Simulation summary

Calculations on an In atom (bonded to 5 O; to 6 O without the defect; 3.78 Å from the defect) at an O vacancy (charge +2; the missing O was bonded to 3 In; nearest metals In at 2.0 Å, In at 2.0 Å, In at 2.2 Å, In at 3.4 Å and In at 3.4 Å) in amorphous In-Zn oxide (In:Zn = 2:1) with r2SCAN (remark: not checked against measurements; a learned potential made the glass; without the cell's charged background, about 0.2 eV higher per unit of positive charge; with the core hole its sign may differ) yield an initial-state In 1s binding-energy shift (relative to its element's mean in the defect-free film) of -0.04 eV and an initial-state In 1s binding-energy shift (relative to the same atom without the defect) of 0.18 eV.